DFT results

At the PBEsol on rescaled r2SCAN geometries level, H at a vacancy trap on the C sublattice of titanium carbide (TiC) in No. 225 (remark: not checked against measurements) shows a log10 of the vacancy-to-host-atom ratio at which half of the hydrogen is trapped at 100 °C of -27.0, a log10 of the vacancy-to-host-atom ratio at which half of the hydrogen is trapped at 400 °C of -14.9 and a log10 of the vacancy-to-host-atom ratio at which half of the hydrogen is trapped at 800 °C of -9.3. At the PBEsol on rescaled r2SCAN geometries level, H at a vacancy trap on the N sublattice of hafnium nitride (HfN) in No. 225 (remark: not checked against measurements) shows a log10 of the vacancy-to-host-atom ratio at which half of the hydrogen is trapped at 100 °C of -25.8, a log10 of the vacancy-to-host-atom ratio at which half of the hydrogen is trapped at 400 °C of -14.5 and a log10 of the vacancy-to-host-atom ratio at which half of the hydrogen is trapped at 800 °C of -9.4. At the PBEsol on rescaled r2SCAN geometries level, the H–vacancy complex in Pd in No. 225 (remark: not checked against measurements; run without spin, though r2SCAN would give the crystal moments) shows a log10 of the vacancy-to-host-atom ratio at which half of the hydrogen is trapped at 100 °C of -0.8, a log10 of the vacancy-to-host-atom ratio at which half of the hydrogen is trapped at 400 °C of -0.3 and a log10 of the vacancy-to-host-atom ratio at which half of the hydrogen is trapped at 800 °C of 0.0. According to r2SCAN, H at a vacancy trap on the Nb sublattice of niobium nitride (NbN) in No. 187 (remark: not checked against measurements) has a log10 of the vacancy-to-host-atom ratio at which half of the hydrogen is trapped at 100 °C of -10.2, a log10 of the vacancy-to-host-atom ratio at which half of the hydrogen is trapped at 400 °C of -6.0 and a log10 of the vacancy-to-host-atom ratio at which half of the hydrogen is trapped at 800 °C of -4.0.